Calculated properties

| Crystal | Space group | System | Method | Result |
|---|---|---|---|---|
| Ni4 Sn2 Y1 Zn1 | #166 | (11-20) face, slab thickness = 4.2 Å | DFT (PBEsol) | theoretical electronic band gap 0.00 eV |
| Sc5CoGa4 | P4/mmm | - | DFT (PBEsol) | electronic DOS in a window of about ±0.2 eV centered on the Fermi energy 0.450 states/eV per atom; spin polarization P close to the Fermi level 6.65 %; G_Hill 41.65 GPa; Young's modulus (Voigt–Reuss–Hill average) 108.4 GPa; elastic stiffness c11 134.8 GPa; elastic stiffness c12 59.87 GPa |
| Sn2Si5 | P1 | P substituting for Si (site 7 of 10), 1 in 20 | MGGAC | electronic DOS in a window of about ±0.4 eV centered on the Fermi energy 0.160 states/eV per atom |
| IrPd2Te6 | P-31m | neutral Pd vacancy, 27-atom cell | r2SCAN meta-GGA | electronic DOS in a window of about ±0.4 eV centered on the Fermi energy 0.372 states/eV per atom |